the gas-phase oxidative addition of H2 to CuI to form CuH2I was studied in ωB97X-D3(BJ) (remark: a species has a lower, rearranged form; the path may end in a higher isomer of the product; a species is a high-lying triplet, not what would really form), where its net atomic charge of Cu in the product from Hirshfeld population analysis equals 0.34 e. Within rev-vdW-DF2, the reaction RuO2* → RuO* + O* on Al-terminated RuAl(100) (remark: this method missed its lab check; an earlier saddle may be higher; only an estimate, as no saddle converged) is found to have a forward activation barrier from the adsorbed reactant of 0.55 eV and an apparent activation energy relative to the gas-phase reactant of -5.77 eV. t-ZrO2 (space group P42/nmc) with uncompensated vacancies on 1.56% of the O sublattice (clamped to the polar phase's (001) plane at 0% biaxial strain, in its own lowest orientation, Zr32O63 cell) was studied in PBEsol (remark: not checked against measurements), where its theoretical E_gap (counting any defect levels) equals 1.27 eV. an adlayer of SiH on Si-terminated CoSi2(111) (1.12 nm² cell) was studied in RPBE//rev-vdW-DF2 (remark: not checked against measurements), where its adsorbate formation energy averaged over the layer, 10.8 nm⁻², with chemical potentials set by SiH4(g) and H2(g) equals -0.15 eV and its adsorbate formation energy averaged over the layer, 13.5 nm⁻², with chemical potentials set by SiH4(g) and H2(g) equals 0.14 eV. Substitutional N (N_Cu) in the off-centre configuration in Al3Cu2 in P-3m1 was studied in LAK + defect scattering theory (remark: not checked against measurements), where its isotropic average of the dilute-limit defect resistivity per at.% equals 31.4 μΩ cm per at.%. Within transition-state theory on optB88-vdW//r²SCAN+rVV10, the reaction O-[C5H13O2Si]* + Hf(MeCp)2Me(OMe) → O-Hf(MeCp)2(OMe)* + [C5H13O2Si]Me* (Hf(MeCp)2Me(OMe) = methoxo(methyl)bis(methylcyclopentadienyl)hafnium) at a full inhibitor layer of trimethoxy(propyl)silane (bound by Si(nPr)(OMe)3 + H* → SiC5H13O2* + CH4O; 2.5 per nm²), less one molecule per cell, on a-HfO2 (6.7 OH/nm²) (1.19 nm² cell, gas at 10 Pa) (remark: not checked against measurements; a spectator ligand has slipped on or left its metal; an unconfirmed saddle; one patch of a glass that a learned potential made; with estimated vibrations) is found to have a common logarithm of the forward reaction rate coefficient (per second, from the adsorbed state) at 250 °C of -10.1. an isolated system of one neutral potassium atom and one neutral barium atom (lowest electronic state found) was studied in scalar-relativistic r²SCAN, where its E(HOMO) at a distance of 2 Å equals -2.05 eV, its E(HOMO) at a distance of 2.2 Å equals -2.23 eV, its E(HOMO) at a distance of 2.4 Å equals -2.41 eV, its E(HOMO) at a distance of 2.6 Å equals -2.51 eV, its E(HOMO) at a distance of 2.8 Å equals -2.51 eV and its E(HOMO) at a distance of 3 Å equals -2.43 eV. polar orthorhombic (Pca21) ZrO2 with Sb on 12.5% of the cation sites and compensating vacancies on 3.12% of the O sites (stress-free, one quasi-random Zr28Sb4O62 cell, single domain, axis 1 the long one and 3 along the polarization as counted from fluorite) was studied in HSE06 (remark: not checked against measurements), where its elastic stiffness constant C44 equals 70 GPa, its elastic stiffness constant C55 equals 42 GPa and its elastic stiffness constant C66 equals 71 GPa. thermal ALD of NbSi2 on Si-terminated NbSi2(10-12) from NbH3Cp2, then SiH2Cl2 (doses: 10 Pa for 2 s then 100 Pa for 10 s, with 5 s purges) was studied in a mean-field microkinetic model on RPBE//rev-vdW-DF2 (worse than guessing on published processes) (remark: this model missed its lab check; the model has no sink for the precursor's carbon, so any that stays limits growth; some by-products' volatility is assumed; saturation is unsure, as dense layers rebuild the surface; no growth of NbSi2; that may be false, as this functional puts deposition too far uphill), where its net Nb loading per cycle at T = 100 °C equals 0.00 atoms/nm², its net Si loading per cycle at T = 100 °C equals 0.00 atoms/nm², its net Nb loading per cycle at T = 200 °C equals -0.0054 atoms/nm², its net Si loading per cycle at T = 200 °C equals -0.011 atoms/nm², its net Nb loading per cycle at T = 300 °C equals 0.00 atoms/nm² and its net Si loading per cycle at T = 300 °C equals 0.00 atoms/nm². Within rev-vdW-DF2//r²SCAN+rVV10, the reaction H2O(g) → OH* + H* (dissociative adsorption; OH goes to the Al rest atom and H to the Al adatom) at an adatom and the nearest rest atom (bare Al and bare Al) on clean AlN(0001)-(2×2) surface with Al adatoms (1.00 nm² cell) (remark: r2SCAN+rVV10 missed its lab check on barriers) is found to have an activation energy Ea measured from the adsorbed state of 0.28 eV, an energy of the transition state with respect to the infinitely separated reactants of -1.39 eV and a barrier ΔE‡ to the back reaction of 1.19 eV. Within DD-r²SCAN, F on O's site next to a vacancy of Sn in rutile SnO2 in P42/mnm (in its lowest form at each charge) (remark: not checked against measurements) is found to have a relaxation volume in charge state -3 with the Fermi level at the valence band maximum of 8.4 Å3, a charge-state -3 relaxation volume, Fermi level pinned to the conduction band edge of -17.5 Å3, a rate of change of the formation energy with equibiaxial tensile strain in (001), charge -3, Fermi level at the top of the valence band of -202 meV/% and a rate of change of formation energy with axial tensile strain, stress applied along [100] only, charge -3, electron chemical potential at the valence band maximum of -40 meV/%. The etch step (*C)3SiH + H2O(g) + H2O(g) → (*C)3Si(OH) + H2(g) + H2O(g) (H2O replacing H, with a second H2O as the proton's relay) on 4H-SiC(0001), with one H on each top Si atom (0.98 nm² cell) was studied in r²SCAN+rVV10 (remark: on the hexagonally stacked one of this polytype's two terraces; charges from the smooth valence density), where its net atomic charge of the reacting Si in the TS from Bader analysis equals 2.84 e.